First-principles data

DFT-r2SCAN run on intermetallic MgMnRu4Ga2 (#123), ordered P4/mmm structure with 67% unlike-atom pairs (remark: doubtful: it includes the strain energy of another functional's geometry) finished: energy per atom referenced to the P4/mmm-ordered phase with 100% unlike pairs = 12.73 meV atom⁻¹
vdW-DF-cx run on titanium rhodium zinc germanide TiRh4Zn2Ge (#107) (remark: doubtful: it includes the strain energy of another functional's geometry) finished: energy per atom referenced to the P4/mmm-ordered phase with 100% unlike pairs = -5.680 meV atom⁻¹